Simulation summary

At the r2SCAN level, Al3Zn4La2Ge (P-4m2) shows a ⟨q_Bader⟩(La) of 1.42 e, a ⟨q_Bader⟩(Zn) of -0.99 e, a ⟨q_Bader⟩(Al) of 0.63 e and a ⟨q_Bader⟩(Ge) of -0.75 e.

At the r2SCAN+rVV10 level, HgBaCsBr5 (C2/c) shows an average QTAIM atomic volume of Cs of 40.6 Å³, an average QTAIM atomic volume of Ba of 28.8 Å³, an average QTAIM atomic volume of Hg of 26.8 Å³ and an average QTAIM atomic volume of Br of 44.8 Å³.

At the r2SCAN + SOC level, LiRb2Cl3 (Cmcm) shows an energy separation of the spin-split valence bands of 0.00 meV, a valence-band spin-splitting constant of 0.00 eV Å, a CB spin splitting of 0.00 meV and a conduction band spin splitting parameter α_c of 0.00 eV Å.

According to r2SCAN, CuLa2BaS5 (I4/mcm) has an average QTAIM atomic volume of Ba of 26.5 Å³, an average QTAIM atomic volume of La of 20.1 Å³, an average QTAIM atomic volume of Cu of 12.9 Å³ and an average QTAIM atomic volume of S of 27.1 Å³.

At the r2SCAN level, K2PbNpO6 (Fm-3m) shows a first-neighbor distance r(Np–O) of 2.05 Å, a first-neighbor distance r(Pb–O) of 2.17 Å and a first-neighbor distance r(K–O) of 2.99 Å.

According to r2SCAN+rVV10, Bi2In5Te (Cm) has an average QTAIM atomic volume of In of 26.0 Å³, an average QTAIM atomic volume of Bi of 33.0 Å³ and an average QTAIM atomic volume of Te of 36.1 Å³.

According to r2SCAN, InIrY (P-62m) has a volume of 21 Å^3/atom.

At the r2SCAN level, In2Rh4La3 (C2/m) shows a ⟨q_Bader⟩(La) of 1.40 e, a ⟨q_Bader⟩(Rh) of -1.08 e and a ⟨q_Bader⟩(In) of 0.07 e.

According to r2SCAN, SnSc3S6 (R-3) has an effective hole mass parallel to the ab plane of 1.7 m₀ and an effective mass of holes in the c direction of 0.48 m₀.

At the r2SCAN level, ScCd2SbO6 (R3) shows a K_0 of 168 GPa.

At the r2SCAN level, GaPt2CaGe (P4/nmm) shows an optical reflectivity R at 450 nm of 54 %, an optical reflectivity R at 550 nm of 67 %, an optical reflectivity R at 633 nm of 71 % and an optical reflectivity R at 650 nm of 71 %.

At the r2SCAN + SOC level, SnCoTi10Sb4 (I422) shows a m_orb(Co) for M ∥ c of 0.066 μB and a m_L(Co) with spins along the a direction of 0.067 μB.

At the r2SCAN level, TiTlLiO3 (Cmcm) shows a volume of 13 Å^3/atom.

According to r2SCAN+U+rVV10, (NH4)3KCu2Cl8·4H2O (P-4) has a first-neighbor distance r(O–H) of 0.98 Å, a first-neighbor distance r(N–H) of 1.03 Å, a first-neighbor distance r(Cu–O) of 1.95 Å, a first-neighbor distance r(H–Cl) of 2.11 Å, a first-neighbor distance r(Cu–Cl) of 2.27 Å and a first-neighbor distance r(K–Cl) of 3.26 Å.

At the r2SCAN level, Ba4GeSb (Pnma) shows a Sb 5s orbital occupancy per atom of 1.8, an antimony 5s band centre (filled states only, Fermi level at zero) of -9.01 eV, a Sb 5p orbital occupancy per atom of 4.9 and an antimony 5p band centre (filled states only, Fermi level at zero) of -2.26 eV.

At the r2SCAN+rVV10 level, AlK3Sb2 (Ibam) shows an occupied Sb 5p band center relative to the valence band maximum of -1.26 eV.